compound, system, functional, remark, result
non-crystalline In–Ga–Zn oxide with [In]:[Ga]:[Zn] = 3:1:1, "In atom (bonded to 6 O at 2.09 to 2.35 Å), pristine, quenched model 7", DFT (r2SCAN), "such values missed their lab check, which had only other elements; a learned potential made the glass; the sign means little, as η is near 1", ¹¹⁵In NMR quadrupolar coupling parameter C_Q 124 MHz; quadrupolar asymmetry parameter η_Q 0.95
am-In2O3, "In atom (bonded to 6 O at 2.18 to 2.30 Å), pristine, quenched model 6", DFT (r2SCAN), "such values missed their lab check, which had only other elements; a learned potential made the glass", ¹¹⁵In NMR quadrupolar coupling parameter C_Q 124 MHz; quadrupolar asymmetry parameter η_Q 0.47
amorphous indium zinc oxide with an atomic In:Zn ratio of 5:1, "In atom (neighbours O at 2.10, 2.11, 2.20 and 2.21 Å; H at 1.83 Å; nearest metal Zn at 3.18 Å; 1.83 Å from the defect) at two interstitial H from a split H2 (charge 0; as one H on metal and a hydroxyl; the metals nearest to either H are In at 1.8 Å, Zn at 2.3 Å, Zn at 2.4 Å, In at 2.8 Å and In at 2.8 Å)", DFT (r2SCAN), "such values missed their lab check, which had only other elements; a learned potential made the glass", ¹¹⁵In NMR quadrupolar coupling parameter C_Q -268 MHz; quadrupolar asymmetry parameter η_Q 0.19
amorphous indium gallium oxide with an atomic In:Ga ratio of 1:2, "In atom (bonded to 6 O at 2.08 to 2.48 Å), pristine, quenched model 4", DFT (r2SCAN), "such values missed their lab check, which had only other elements; a learned potential made the glass", ¹¹⁵In NMR quadrupolar coupling parameter C_Q 204 MHz; quadrupolar asymmetry parameter η_Q 0.89
non-crystalline In–Ga–Zn oxide with [In]:[Ga]:[Zn] = 4:1:1, "In atom (with a share of the trapped electrons; neighbours O at 2.08, 2.09, 2.15 and 2.22 Å; nearest metal In at 3.08 Å; 2.03 Å from the defect) at an O vacancy (charge 0; the missing O was bonded to 4 In; nearest metals In at 1.8 Å, In at 2.0 Å, In at 2.4 Å, In at 2.7 Å and In at 3.6 Å)", HSE06 on r2SCAN geometries, "such values missed their lab check, which had only other elements; a learned potential made the glass; it may ionize in a larger cell", ¹¹⁵In NMR quadrupolar coupling parameter C_Q 311 MHz; quadrupolar asymmetry parameter η_Q 0.35
non-crystalline In–Ga–Zn oxide with [In]:[Ga]:[Zn] = 2:3:1, "In atom (bonded to 6 O; 3.66 Å from the defect) at an O vacancy holding one H (charge -1; as H on metal; the missing O was bonded to 2 In, 1 Ga and 1 Zn; nearest metals In at 1.7 Å, Zn at 2.2 Å, Ga at 2.3 Å, In at 3.1 Å and Ga at 3.4 Å)", LAK on r2SCAN geometries, "such values missed their lab check, which had only other elements; a learned potential made the glass; it may ionize in a larger cell; metals trap two of the electrons, and in HSE06 such forms are almost never as stable as charge +1; the sign means little, as η is near 1", ¹¹⁵In NMR quadrupolar coupling parameter C_Q -126 MHz
amorphous In-Ga-Zn oxide (In:Ga:Zn = 3:2:1), "In atom (bonded to 5 O at 2.05 to 2.22 Å), defect-free, quenched sample 4", HSE06 on r2SCAN geometries, "such values missed their lab check, which had only other elements; a learned potential made the glass", ¹¹⁵In NMR quadrupolar coupling parameter C_Q 248 MHz
amorphous indium gallium oxide with an atomic In:Ga ratio of 1:5, "In atom (bonded to 5 O; 2.62 Å from the defect) at an O vacancy (charge +2; the missing O was bonded to 1 In and 2 Ga; nearest metals Ga at 2.4 Å, Ga at 2.6 Å, In at 2.6 Å, In at 3.0 Å and Ga at 3.1 Å)", DFT (r2SCAN), "such values missed their lab check, which had only other elements; a learned potential made the glass; includes a lasting rearrangement of the glass", ¹¹⁵In NMR quadrupolar coupling parameter C_Q 421 MHz; quadrupolar asymmetry parameter η_Q 0.45